DFT results

Pb3CdSnTe5 (Cm) by vdW-DF2 -> calculated E_g (direct) 0.658 eV
Cs2PbSbH(010) surface (P2_1/m), film thickness 7.0 Å by DFT (r2SCAN) -> calculated E_g (direct) 1.071 eV
Ba4SbBr5(110) surface (C2/m), film thickness 14.2 Å by hybrid DFT (HSE06) -> calculated E_g (direct) 2.091 eV
Cd4ZnSe2Te3(11-20) surface (R3m), film thickness 4.4 Å by hybrid DFT (HSE06) -> calculated E_g (direct) 2.808 eV
AlB2N2P (I-4m2) by TASK -> calculated E_g (direct) 1.824 eV
Fr2TlAlF6 (Fm-3m) by r2SCAN+D3(BJ) -> calculated E_g (direct) 6.207 eV
Ba2ZnSn (P21/m), (010) surface, 14.4 Å film by hybrid DFT (HSE06) (remark: doubtful: the gap is so narrow that the bands may be crossed or inverted) -> calculated E_g (direct) 0.133 eV
Cu2TeSe3(010) surface (Cc), film thickness 17.1 Å by HSE12 -> calculated E_g (direct) 1.193 eV